Computed values

Task: estimate the r2SCAN+rVV10 result for a stack of MoS2, WS2 and WS2 (bottom to top) in AbA CaC BcB stacking (registry given bottom first, anions in caps, strained to a shared lattice constant a) (remark: not checked against measurements).
Answer: upward e⁻ transfer (layer 1 → layer 2) -2.71 ×10¹² cm⁻² and upward e⁻ transfer (layer 2 → layer 3) -1.60 ×10¹² cm⁻²

Task: estimate the r2SCAN+rVV10 result for a three-layer WSe2/MoSe2/WSe2 van der Waals heterostructure in the AbA CaC AcA configuration (listed from the bottom up) (registry given bottom first, anions in caps, strained to a shared lattice constant a) (remark: not checked against measurements).
Answer: upward e⁻ transfer (layer 1 → layer 2) -0.47 ×10¹² cm⁻² and upward e⁻ transfer (layer 2 → layer 3) -0.95 ×10¹² cm⁻²